formula	space group	system	theory	remark	result
Rh3PdIn4	R-3m	(0001) surface, ending in half a plane of Pd over In	r2SCAN	-	work function Φ 4.5 eV
CdGeN2	Pna21	N vacancy, site 4a at 0.11 0.16 0.42, in equilibrium with the phases into which the crystal would decompose	r2SCAN with HSE06 band edges	further charges may be stable	defect formation energy with E_F halfway between the VBM and CBM 1.23 eV
Y2RhSi2	C2/m	Sb at infinite dilution	r2SCAN	it replaces Si; with a chemical potential of -1.41 eV for the replaced atom	heat of solution with respect to the pure elemental solute -1.50 eV
Fr3Lu(PO4)2	P-3m1	Mg on Lu's site	r2SCAN with HSE06 band edges	further charges may be stable	number of unpaired spins in charge state 0 1; number of unpaired spins in charge state -1 0.00
BaMnS2	Cmcm	-	r2SCAN+rVV10	-	mean atomic volume 25 Å³/atom
ordered Mg0.8Hg0.2S	R3m	hydrogen interstitial (H_i)	DD-RSH-CAM	-	ε(+/−) − E_v 2.34 eV; E_c − ε(+/−) 0.82 eV
SrPd5	P6/mmm	(10-11) surface, ending in half a plane of Pd over SrPd2	r2SCAN	-	work function Φ 3.9 eV
orthorhombic Gd2TiO5	-	(001) surface plane, O-terminated, with Gd beneath, from the bulk band edges	HSE06	-	electron affinity 1.2 eV
hexagonal lanthanum sesquioxide	-	strontium atom occupying a lanthanum lattice site (Sr_La)	HSE06	-	net spin moment at charge 0 1 μB; net spin moment at charge -1 0 μB
rubidium hydrogen sulphate	Pc	strontium atom occupying a rubidium lattice site (Sr_Rb), on the 2a site, fractional coordinates 0.25, 0.42, 0.33	r2SCAN with HSE06 band edges	further charges may be stable	ZPL (h⁺ capture at q = 0) 4.24 eV; Franck–Condon shift for hole capture at charge 0 3.79 eV; average phonon energy for hole capture in charge state 0 60 meV; S (Huang–Rhys, lower bound) for h⁺ capture at q = 0 63.1; classical nonradiative hole-trapping barrier (defect charge 0 before capture) 0.01 eV
TlCu6S4	I4/mmm	(103) surface plane, S-terminated, with Cu beneath	r2SCAN	-	scalar surface stress ½ Tr f (positive if tensile) 0.3 N/m
monoclinic HfO2	P21/c	C on O's site next to Sr on Hf's site	HSE06	-	metastable ε(3+/2+) − E_v 1.89 eV; metastable E_c − ε(3+/2+) 3.80 eV; metastable acceptor ionization energy (0/−) 3.21 eV; metastable E_c − ε(0/−) 2.48 eV
Ca2PN3	Cmce	(001) surface, ending in N over Ca	r2SCAN	-	specific surface energy 1.3 J m-2
Ba4B2ON4	Cmce	fluorine atom occupying an oxygen lattice site (F_O)	r2SCAN with HSE06 band edges	further charges may be stable	number of unpaired spins in charge state +1 0.00; number of unpaired spins in charge state 0 1
BaCa2MgSi2O8	P-3	silicon vacancy (V_Si)	r2SCAN with HSE06 band edges	-	number of unpaired spins in charge state +3 1; number of unpaired spins in charge state +2 0.00; number of unpaired spins in charge state +1 1; number of unpaired spins in charge state 0 0.00; number of unpaired spins in charge state -1 1; number of unpaired spins in charge state -3 1
alpha-quartz silicon(IV) oxide	-	magnesium atom occupying a silicon lattice site adjacent to an aluminum atom occupying a silicon lattice site (Mg_Si–Al_Si)	HSE06	Al_Si–Mg_Si(-3) may not be converged; shallow levels aren't counted	min. stable charge state -3 e
Ag3P11	Cm	phosphorus vacancy (V_P), crystallographic site 4b, atomic coordinates (0.33, 0.28, 0.27)	DD-RSH-CAM	further charges may be stable	ε(+/−) − E_v 0.97 eV; E_c − ε(+/−) 0.49 eV
CrPSe3	P21/m	-	HSE06	-	computed monolayer band gap 1.02 eV
Zr4PSe5	C2/m	(001) surface plane, terminated by half a layer of Se, with Se and Zr beneath	r2SCAN	-	scalar surface stress ½ Tr f (positive if tensile) -0.5 N/m
CoSbS3	Pnma	S on Sb's site	DD-RSH-CAM	-	acceptor ionization energy (0/−) 0.01 eV; E_c − ε(0/−) 1.10 eV
BaTeS3	Pnma	tellurium vacancy (V_Te)	r2SCAN+rVV10 with HSE06 band edges	-	emission linewidth at room temperature for hole capture by the -4 charge state 0.33 eV
TiSb2	I4/mcm	(100) surface, ending in Sb over Ti	r2SCAN	-	out-of-plane displacement of outer antimony atoms (positive away from the slab centre) 0.07 Å
Sr3BiN	Pm-3m	(100) surface plane, terminated by half a layer of Sr2N, with SrBi beneath, from the bulk band edges	r2SCAN+rVV10	-	electron affinity 1.5 eV
cubic yttrium sesquioxide	Ia-3	oxygen self-interstitial adjacent to an oxygen self-interstitial (O_i–O_i)	PBE0	O_i–O_i(-4) is lower with its parts further apart	association energy (O_i′′ + O_i′′ → (O_i–O_i)′′′′, isolated defects minus complex) -1.29 eV
NaLi2CuBr4	I-42m	antisite sodium on the copper sublattice (Na_Cu), at the chemical potentials of the host's decomposition phases	r2SCAN+rVV10 with HSE06 band edges	-	E_form at the VBM (q = 0) 0.23 eV
HgCdSe2	Cm	(30-1) surface, ending in HgCdSe2 over HgCdSe2, from the bulk band edges	r2SCAN+rVV10	-	electron affinity 5.6 eV
BiSbS3	Pnma	S vacancy, site 4c at 0.32 0.25 0.21, in the growth that favours it most	r2SCAN+rVV10 with HSE06 band edges	further charges may be stable	defect formation energy with E_F halfway between the VBM and CBM 0.86 eV
B2 CoAl	Pm-3m	(111) surface, ending in half a plane of Co over Al	r2SCAN	-	out-of-plane displacement of outer cobalt atoms (positive away from the slab centre) -0.25 Å
carlfriesite (CaTe3O8)	-	-	r2SCAN with HSE06 band edges	-	Fermi-level limit for hole doping measured upward from the top of the valence band 0.92 eV
chromous orthosilicate	Fddd	(111) surface plane, Cr-terminated, with O beneath	r2SCAN+U	-	energy of occupied surface states above the valence band maximum 0.56 eV; onset of empty surface states below the bulk CB edge 0.26 eV; scalar surface stress ½ Tr f (positive if tensile) -0.5 N/m
diarsenic triselenide	P-1	hydrogen interstitial (H_i)	r2SCAN+rVV10 with HSE06 band edges	-	ZPL energy for electron capture by the 0 charge state 1.14 eV; structural relaxation energy after a defect of charge 0 captures an electron 1.07 eV
Cu2ZnSiSeS3	Pmn21	random mixed crystal	HSE06	-	computed band gap with SOC 2.39 eV; computed bandgap bowing coefficient b 0.12 eV